We ran r2SCAN+rVV10 on MgHgCd in I4mm and found that its modulus of rigidity is 17 GPa and its Young's modulus E is 46 GPa.